Simulation summary

[dielectric-dependent r2SCAN hybrid on r2SCAN geometries] cubic indium monophosphide (space group F-43m, #216), sessile Lomer edge dislocation, Burgers vector 1/2⟨110⟩, line along ⟨110⟩, glide plane (001), core structure: 5/7 ring, dipole array with cores 21 Å apart (remark: the same calculation in HSE06 missed its lab check; the crystal between the cell's cores is strongly sheared): highest occupied level relative to the bulk VBM, over both cores (bulk band gap 1.5 eV) = 0.42 eV, lowest empty electronic level of the two cores, referenced to the bulk Ev (Eg,bulk = 1.5 eV) = 1.03 eV
[HSE06 on r2SCAN geometries] hexagonal gallium mononitride (space group P63mc, #186), 30° 1/3⟨1-100⟩ partial dislocation on the basal plane, Burgers vector 1/3⟨1-100⟩, line along ⟨11-20⟩, glide plane (0001), core structure: Ga core: glide set, with its core atoms paired along the line; N core: glide set, unreconstructed, dipole array with cores 15 Å apart (remark: this method missed its lab check; the cell has little or no gap, so it may not be converged; may be wrong, to judge by measurements): highest occupied level relative to the bulk VBM, over both cores (bulk band gap 3.21 eV) = 1.38 eV, lowest empty electronic level of the two cores, referenced to the bulk Ev (Eg,bulk = 3.21 eV) = 1.73 eV
[HSE06 on r2SCAN geometries] cubic boron monophosphide (space group F-43m, #216), Shockley partial of 30° character, Burgers vector 1/6⟨112⟩, line along ⟨110⟩, glide plane (111), core structure: shuffle set, without the glide set's core column, dipole array with cores 15 Å apart (remark: this method missed its lab check): highest occupied level relative to the bulk VBM, over both cores (bulk band gap 1.96 eV) = 0.42 eV, lowest empty electronic level of the two cores, referenced to the bulk Ev (Eg,bulk = 1.96 eV) = 1.10 eV
[dielectric-dependent r2SCAN hybrid on r2SCAN geometries] cubic gallium monophosphide (space group F-43m, #216), undissociated screw dislocation, Burgers vector 1/2⟨110⟩, line along ⟨110⟩, core structure: shuffle set, in the middle of a six-membered ring, dipole array with cores 19 Å apart (remark: the same calculation in HSE06 missed its lab check): topmost filled level measured from the top of the bulk valence band, at a bulk gap of 2.35 eV = 0.20 eV, LUMO energy above the bulk valence-band edge, with a bulk bandgap of 2.35 eV = 1.79 eV